DFT results

r2SCAN with semicore states gives an O atom (bonded to 1 In, 1 Ga and 2 Zn at 1.86 to 2.25 Å) in non-crystalline InGaZnO₄ (non-defective cell, melt-quench realization 1) (remark: such values missed their lab check; a learned potential made the glass) a C_Q(¹⁷O) of 2.65 MHz.
transition-state theory on rev-vdW-DF2//r2SCAN+rVV10 gives ethanol adsorbed on amorphous SiO2 with 4.1 OH per nm² (1.45 nm² cell) (remark: not checked against measurements; one patch of a glass that a learned potential made; the slab has a lower form) an Arrhenius E_des for intact molecular desorption at 250 °C of 0.88 eV, a log10 k_des (k_des in s⁻¹) for desorption of the intact molecule at 150 °C of 6.5, a log10 k_des (k_des in s⁻¹) for desorption of the intact molecule at 250 °C of 8.5, a log10 k_des (k_des in s⁻¹) for desorption of the intact molecule at 350 °C of 9.9 and a log10 k_des (k_des in s⁻¹) for desorption of the intact molecule at 450 °C of 10.8.